Simulation summary

rocksalt InP, +1% (110) biaxial strain, out-of-plane dimension fixed by GFN1-xTB (tight binding) → lowest optical phonon at the zone centre (negative if imaginary) 217.6 cm⁻¹
Cu2 Hf1 Rb2 S4 [C222, No. 21] by r2SCAN → lowest optical phonon at the zone centre (negative if imaginary) 52.35 cm⁻¹
In6 S12 Te1 [R-3, No. 148] by r2SCAN (remark: doubtful: it relaxed to a cell whose proportions differ from the given one's by over 8%) → lowest optical phonon at the zone centre (negative if imaginary) 53.08 cm⁻¹
ordered In<sub>0.5</sub>Ga<sub>0.5</sub>S [I4/mcm, No. 140] by PET-OMAD-S (machine-learned potential) → lowest optical phonon at the zone centre (negative if imaginary) -60.04 cm⁻¹
N2Te3O [Cc] by rVV10 → lowest optical phonon at the zone centre (negative if imaginary) 48.54 cm⁻¹
Cd1 In1 Rh2 [Fm-3m, No. 225] by LDA → lowest optical phonon at the zone centre (negative if imaginary) 159.4 cm⁻¹
O3 Rb1 Ta1 [Cmmm, No. 65] by PBEsol → lowest optical phonon at the zone centre (negative if imaginary) 52.87 cm⁻¹
Mn2PtGe [P4/mmm], -3.6% uniaxial strain along [100], other dimensions held by SevenNet-0 (machine-learned potential) → lowest optical phonon at the zone centre (negative if imaginary) -70.44 cm⁻¹
SrAlGaPo4 [I222] by HSE06 → lowest optical phonon at the zone centre (negative if imaginary) 27.97 cm⁻¹
Ge2 Ru2 Sc1 Sr1 [P4mm, No. 99] by PBEsol → lowest optical phonon at the zone centre (negative if imaginary) 104.1 cm⁻¹, resistivity from phonons at 300 K (in the basal plane) 78.07 μΩ cm, resistivity from phonons at 300 K (along c) 72.40 μΩ cm, electron-phonon coupling constant λ 0.389, electrons' mean free path at 300 K 3.377 nm
O1 Ta1 [R-3m, No. 166], using the VO cell parameters by HSE06 → lowest optical phonon at the zone centre (negative if imaginary) 479.2 cm⁻¹
ordered Mg<sub>0.5</sub>Cd<sub>0.5</sub>S<sub>0.5</sub>Se<sub>0.5</sub> [R3m, No. 160] by PBEsol → lowest optical phonon at the zone centre (negative if imaginary) 53.88 cm⁻¹, mean lattice thermal conductivity at 300 K 8.439 W/(m K), lattice thermal conductivity across the c axis at 300 K 9.360 W/(m K), lattice thermal conductivity along the c axis at 300 K 6.598 W/(m K), mean lattice thermal conductivity at 300 K with a single isotope of each element 8.685 W/(m K)